Formula & Symmetry & Case & Theory & Remark & Result & experiment \\
\hline
orthorhombic Ge3NbO8 & Cmmm, no. 65 & - & HSE06 & - & computed band-gap energy 0.00 eV & - \\
hexagonal PtSSe & P63mc, no. 186 & - & LDA & - & cell volume per atom 19.2 Å^3/atom & - \\
monoclinic potassium lithium hafnium sulfide (K2Li2HfS4) & C2/m, no. 12 & - & PET-OMAD-S+D3(BJ) (machine-learned potential) & - & bulk modulus 45 GPa & - \\
rhombohedral cobalt chromium gallium oxide (Co2CrGaO6) & R3, no. 146 & - & PET-OMat-S (machine-learned potential) & - & cell volume per atom 9.4 Å^3/atom & - \\
monoclinic Co6SiGe3 & Cm, no. 8 & -3.6% uniaxial strain parallel to [001] & PET-OMAD-S (machine-learned potential) & - & cell volume per atom 11.9 Å^3/atom & - \\
cubic Eu-Mg-La compound EuMg2La & Fm-3m, no. 225 & - & HSE06 & - & electronic density of states near the Fermi level (within about 0.2 eV) 0.681 states/eV per atom; near-EF spin polarization 8.38 %; max. atomic spin moment ms 6.754 Bohr magnetons & - \\
trigonal cesium sodium vanadium iodide (Cs2NaVI6) & P-3m1, no. 164 & - & PBEsol & - & cell volume per atom 41.1 Å^3/atom & - \\
tetragonal AuIn3As2Se2 & P-4m2, no. 115 & - & LDA & - & ΔEf -0.17 eV per atom & - \\
tetragonal Ga2PAs & P4/mmm, no. 123 & - & HSE06 & doubtful: it includes the strain energy of another functional's geometry & ΔEf 0.00 eV per atom & - \\
trigonal bismuth selenide (Bi2Se3) & P-3m1, no. 164 & - & r²SCAN+D3(BJ) & - & crystal density 7.364 g/cc; avg. NN distance rNN 2.894 angstrom; a-axis lattice constant 4.135 angstrom; length of lattice vector c 9.974 angstrom; average Bi-site bond length (6 nearest neighbors) 2.961 angstrom & Bi2Se3 (R-3m): density = 7.51 g/cm³ (298 K) \\
monoclinic Nb-W compound Nb6W & C2/m, no. 12 & - & PET-OMat-S (machine-learned potential) & - & bulk modulus 183 GPa & - \\
trigonal AlPSnS & P3m1, no. 156 & - & rev-vdW-DF2 & without LO-TO splitting & highest optical phonon frequency at Γ 377 cm⁻¹ & - \\
27H-SiC & P3m1, no. 156 & +1% biaxial (0001) strain at constant perpendicular cell length & AK13 & - & computed direct band gap 3.824 eV & unstrained SiC (cubic, F-43m): smallest direct gap = 6.0 eV (300 K) \\
CsOsF6 & R-3m & +1% uniaxial strain along [1-100], other dimensions held & HSE06 & doubtful & conduction-band effective mass 6.23 m0 & - \\
cubic titanium germanide (Ti3Ge) & Pm-3n, no. 223 & - & PBEsol & - & ΔEf -0.48 eV per atom & - \\
B2 NpAs & - & - & mBEEF & - & magnetization M 2.00 Bohr magnetons per atom & - \\